DFT results

SiGe in P3m1 was studied in HSE06@PBE, where its calculated widest gap in the density of states around EF equals 1.070 eV and its calculated energy separation between the highest filled and lowest empty states equals 1.070 eV. In the lab, Si0.5Ge0.5 (alloy, amorphous) shows an optical gap of 1.45 eV (film, hydrogenated a-Si,Ge:H, about 50 at.% Ge, glow discharge, Tauc plot). a (010)-oriented CrTaN2 surface in Cm (6.2 Å slab) was studied in DFT (LDA) (remark: not the ground state; doubtful: it includes the strain energy of another functional's geometry), where its E_surf equals 1.74 J m-2. Within DFT-PBE, a (001)-oriented SrTe2 surface in Pa-3 (11.9 Å slab) is found to have an E_surf of 0.23 J m-2. In2Ga3AlP6 in Cm was studied in r2SCANh, where its calculated widest gap in the density of states around EF equals 1.850 eV and its calculated energy separation between the highest filled and lowest empty states equals 1.850 eV. AuCuSn2 in P-3m1 was studied in AM05, where its density of electronic states g(E) within roughly 0.2 eV on either side of the Fermi level equals 0.319 states/eV per atom and its Fermi velocity averaged over the Fermi surface equals 11.42 10⁵ m/s. A sheet of PtS2 in P-3m1 (3 layers) was studied in PBE+D3(BJ), where its energy of cleavage equals 0.61 J m-2. Within DFT (LDA), TeSe5 in P1 (remark: doubtful: the gap is so narrow that the bands may be crossed or inverted) is found to have a calculated Eg of 0.11 eV. Neutral v_{In} (next to 6 As and 2 In) in In5GaAs6 in Amm2 (supercell size: 24 atoms, reference: pure elements) was studied in revPBE (remark: doubtful: it includes the strain energy of another functional's geometry), where its E_f equals 0.26 eV. Within MACE-MPA-0 (machine-learned potential), a (001)-oriented germanium surface (18.7-Å-thick slab passivated with hydrogen) is found to have a surface formation energy with respect to the bulk and H2 molecules of 0.563 J m-2. A sheet of Ga2TeSe in P3m1 (4 layers) was studied in optB88-vdW (remark: doubtful), where its IP equals 5.61 eV. SnSi2Ge3 in Imm2 was studied in GLLB-SC, where its harmonic mean of the directional hole effective masses equals 0.109 m_e. a (100)-oriented B3NP2 surface in Imm2 (6.0 Å slab) was studied in DFT-r2SCAN, where its mean NN distance equals 1.640 Å, its slab thickness between the outermost nuclei equals 4.900 Å and its smallest interatomic separation equals 1.452 Å. a (11-20)-oriented SnSiGe2 surface in P3m1 (4.1-Å-thick slab passivated with hydrogen) was studied in DFT-PBEsol, where its calculated Eg (direct) equals 2.731 eV. Within MACE-MPA-0 (machine-learned potential), Bi_{Hf} in hafnium orthosilicate in I4_1/amd (1 of 6 replaced) is found to have a substitutional energy of 8.75 eV. Within DFT-PBE, ZrV2H4 in I4_1/a is found to have a mean atomic volume of 8.4 Å^3/atom. Within DFT-PBEsol, neutral v_{Co} in IrCoNiAl3 in P4mm (24-atom supercell) is found to have a density of electronic states g(E) within roughly 0.4 eV on either side of the Fermi level of 0.406 states/eV per atom, a spin polarization near EF of 0.15 %, a net μ_spin per cell of 0.336 μB and a maximum spin magnetic moment on a single atom of 0.185 μB.